formula; symmetry; functional; result
Cs2RbWF6; Fm-3m; r2SCAN+U; formation energy per atom -2.89 eV/atom
IrBr3; C2/m; HSE; theoretical band gap 2.76 eV
Ta2MgB6; P6/mmm; r²SCAN; "small-sphere absorption in water over the 400–700 nm range 15 μm²/μm³; small-sphere absorption in water over the 700–1350 nm range 4.7 μm²/μm³"
HfRh2Sr4O9; P321; r²SCAN; "in-plane electron effective mass m*ab 34 m0; electron effective mass me* along the c direction 3.0 m0"
InAcIO6; P312; r²SCAN; "ωp 0.47 eV; root mean square (RMS) electron velocity on the Fermi surface 1.40 ×10⁵ m/s; resistivity–mean free path product (ρλ) 424 ×10⁻¹⁶ Ω m²; smallest intraband plasma frequency 0.45 eV; Drude plasma energy (maximum over directions) 0.51 eV; ρλ product along the best axis 336 ×10⁻¹⁶ Ω m²"
Bi3Al2Ba2; C2/m; r2SCAN+rVV10; "elastic stiffness C44 16.3 GPa; elastic stiffness C55 19.3 GPa; elastic stiffness C66 12.2 GPa; elastic stiffness C15 4.6 GPa; elastic stiffness C25 -4.5 GPa; elastic stiffness C35 -1.2 GPa"
Y2Rh3Au; R-3m; r²SCAN; D(EF) 0.76 per eV per atom
Cs2CuCmCl6; Fm-3m; r2SCAN+rVV10; "m*_DOS (electrons) 24 m0; electron effective density of states (Nc) at 300 K 2.9e+21 per cm³; energy separation to the next conduction band of the same spin 0.15 eV; valence-band hole effective mass 2.9 m0; effective hole mass for density of states calculations 14 m0; valence-band effective DOS at 300 K 1.3e+21 per cm³"
Al2Au10Sr; Fmmm; r²SCAN; "mean Bader basin volume V_Bader of Sr 17.8 Å3; mean Bader basin volume V_Bader of Au 21.8 Å3; mean Bader basin volume V_Bader of Al 5.8 Å3"
InAu4Ag4; I4/mmm; r²SCAN; "ωp 7.48 eV; root mean square (RMS) electron velocity on the Fermi surface 11.8 ×10⁵ m/s; resistivity–mean free path product (ρλ) 10.7 ×10⁻¹⁶ Ω m²; smallest intraband plasma frequency 7.46 eV; Drude plasma energy (maximum over directions) 7.51 eV; ρλ product along the best axis 10.6 ×10⁻¹⁶ Ω m²"
Cr2O3F; Imma; r2SCAN+U; "Cr–O nearest-neighbor distance 1.83 angstrom; Cr–F nearest-neighbor distance 1.97 angstrom"
C4H10Cl3N2O2U; P-1; r2SCAN+rVV10; bulk elastic modulus 16 GPa